formula, system, method, remark, nearest-neighbour Ti–Rh spacing (minimum) [Å], Q_Bader of solute Ti [e], "increase in normal expansion over the pure, solute-free grain boundary [Å]"
Ti at the Σ7 (321)[-111] symmetric tilt grain boundary in fcc Rh, "substituting for Rh, 1.23 solute atoms per nm²", DFT (r2SCAN), the solute's site lies off the boundary plane, 2.60, 1.56, 0.01